Calculated properties

Within r2SCAN, YbCsI3 (Pnma) (remark: doubtful) is found to have a calculated minimum direct energy gap of 1.364 eV.